{"compound": "Ti2CoB2", "space_group": "Cmmm", "method": "DFT (r2SCAN)", "field gradient Vzz (Ti) [×10²¹ V/m²]": -1.23, "field gradient's asymmetry (Ti)": 0.05, "quadrupole coupling size (Ti) [MHz]": 7.35, "highest NQR line (Ti) [MHz]": 1.57, "field gradient Vzz (Co) [×10²¹ V/m²]": -3.59, "field gradient's asymmetry (Co)": 0.03}
{"compound": "trigonal MnMg₂Rb₃Cl₉", "space_group": "P-3m1", "method": "r²SCAN+U+rVV10", "energy of formation [eV/atom]": -2.14}
{"compound": "hexagonal TlPdY", "space_group": "P-62m", "method": "DFT (r2SCAN)", "remark": "metallic, and in good metals electrons carry most of the heat", "bulk over shear modulus": 3.18, "longitudinal sound speed [km/s]": 3.62, "transverse sound speed [km/s]": 1.70, "mean sound speed [km/s]": 1.92, "Debye temperature [K]": 203, "minimum lattice thermal conductivity [W/(m K)]": 0.50}
{"compound": "monoclinic NpTlRbSe₃", "space_group": "P2₁/m", "method": "r²SCAN+rVV10 shifted to the HSE06 gap", "computed onset above band gap [eV]": 0.21, "onset of direct absorption at 10 per μm [eV]": 2.14, "direct absorption at 589 nm [per μm]": 9.6, "efficiency of an ideal solar cell 0.5 μm thick by direct absorption [%]": 22.0}
{"compound": "rhombohedral TiHf₃N₄", "space_group": "R-3m", "method": "DFT (r2SCAN)", "reflectance (450 nm) [%]": 71, "reflectance (550 nm) [%]": 87, "reflectance (633 nm) [%]": 92, "reflectance (650 nm) [%]": 92}
{"compound": "trigonal NiS₂O₆F₂", "space_group": "P-3", "method": "r²SCAN+U+rVV10", "net moment [μB/atom]": 0.18}
{"compound": "orthorhombic ZrAu₂Rb₂Se₄", "space_group": "C222", "method": "r²SCAN+rVV10 shifted to the HSE06 gap", "refractive index at 589 nm (along a)": 2.86, "refractive index at 589 nm (along b)": 2.82, "refractive index at 589 nm (along c)": 2.84}
{"compound": "rhombohedral Al₂ZnBa", "space_group": "R3m", "method": "DFT (r2SCAN)", "interband ε2 (0.5 eV)": 25, "interband ε2 (0.75 eV)": 67, "interband ε2 (1 eV)": 46, "interband ε2 (1.25 eV)": 25, "interband ε2 (1.5 eV)": 17, "interband ε2 (2 eV)": 25}
{"compound": "tetragonal Al₂VTi", "space_group": "P4/mmm", "method": "DFT (r2SCAN)", "field gradient Vzz (Ti) [×10²¹ V/m²]": 3.32, "field gradient's asymmetry (Ti)": 0.00, "quadrupole coupling size (Ti) [MHz]": 19.8, "highest NQR line (Ti) [MHz]": 4.24, "field gradient Vzz (V) [×10²¹ V/m²]": 1.04, "field gradient's asymmetry (V)": 0.00}
{"compound": "tetragonal Co₄YBaP₄", "space_group": "P4/mmm", "method": "DFT (r2SCAN)", "elastic constant (C11) [GPa]": 231, "elastic constant (C12) [GPa]": 29.8, "elastic constant (C13) [GPa]": 71.9, "elastic constant (C33) [GPa]": 144, "elastic constant (C44) [GPa]": 70.6, "elastic constant (C66) [GPa]": 80.8}
{"compound": "monoclinic AuBa₂Sb₂", "space_group": "C2/m", "method": "hybrid DFT (HSE06)", "computed band gap [eV]": 0.00}
{"compound": "FrPbBiCl6", "space_group": "P312", "method": "r²SCAN+rVV10", "mean Bader charge (Fr) [e]": 0.91, "mean Bader charge (Pb) [e]": 1.34, "mean Bader charge (Bi) [e]": 1.77, "mean Bader charge (Cl) [e]": -0.67}
{"compound": "trigonal AlGaNi₄La₂", "space_group": "P-3m1", "method": "DFT (r2SCAN)", "shear modulus [GPa]": 34.2, "Young's modulus [GPa]": 90.9, "Poisson ratio": 0.33, "density [g/cm³]": 6.89, "hydrostatic bulk modulus [GPa]": 87.6, "universal anisotropy index": 0.81}
{"compound": "Rb2CuPu3O12", "space_group": "P-1", "method": "DFT (r2SCAN)", "electron density of states mass [m_e]": 1.9, "effective density of conduction states at 300 K [per cm³]": 6.5e+19, "distance to the next conduction band of its spin [eV]": 0.38, "distance to the conduction bottom of the other spin [eV]": 0.45, "hole mass [m_e]": 5.2, "hole density of states mass [m_e]": 4.4}
{"compound": "rhombohedral Ir₃MnCa₂", "space_group": "R-3m", "method": "DFT (r2SCAN)", "shear modulus [GPa]": 53.3, "Young's modulus [GPa]": 141, "Poisson ratio": 0.33, "density [g/cm³]": 11, "hydrostatic bulk modulus [GPa]": 136, "universal anisotropy index": 0.30}
{"compound": "CaGa2Al6", "space_group": "P4/mmm", "method": "DFT (r2SCAN)", "states at the Fermi level per eV per atom of its element (Ca 3d)": 0.36, "states at the Fermi level per eV per atom of its element (Ga 4s)": 0.043, "states at the Fermi level per eV per atom of its element (Ga 4p)": 0.31, "states at the Fermi level per eV per atom of its element (Al 3p)": 0.22}